Calculated properties

| formula | case | functional | remark | result |
|---|---|---|---|---|
| a-InGaZnO (In:Ga:Zn = 1:3:6) | O atom (of a hydroxyl; neighbours Zn at 1.97 Å (which has 4 O), Zn at 2.07 Å (4 O), In at 2.34 Å (6 O); H at 0.993 Å; 0.99 Å from the defect) at interstitial H (charge +1; as a hydroxyl; nearest metals Zn at 2.3 Å, Zn at 2.4 Å, Zn at 2.5 Å, Zn at 2.6 Å and In at 2.8 Å), 1 eV line broadening, absolute energy scale set by the measured peak of ZnO | r2SCAN with half a core hole | such values missed their lab check; a learned potential made the glass; includes a lasting rearrangement of the glass | E_onset (O K-edge, σ = 0.25 Mb) 533.66 eV; centroid energy of the O K-edge absorption spectrum between 528 and 548 eV 540.13 eV; O K-edge XANES peak energy (peak 1 of 4) 536.1 eV; E_peak (O K-edge XAS, 2nd of 4 peaks) 539.9 eV; position of the 3rd of 4 oxygen K-edge X-ray absorption peaks 543.9 eV; position of the 4th of 4 absorption peaks at the O K edge 546.5 eV |
| amorphous In-Ga-Zn oxide (In:Ga:Zn = 1:4:1) | O atom (of a hydroxyl; neighbours Ga at 1.84 Å (which has 5 O), Zn at 1.93 Å (4 O); H at 0.993 Å; 0.99 Å from the defect) at interstitial H (charge +1; as a hydroxyl; nearest metals Zn at 2.5 Å, Ga at 2.5 Å, Ga at 2.6 Å, Zn at 2.6 Å and Ga at 2.7 Å), 1 eV broadening, energy scale calibrated to ZnO's measured peak | r2SCAN with half a core hole | such values missed their lab check; a learned potential made the glass | E_onset (O K-edge, σ = 0.25 Mb) 534.06 eV; centroid energy of the O K-edge absorption spectrum between 528 and 548 eV 540.79 eV; E_peak of the O K-edge absorption (single peak) 542.2 eV |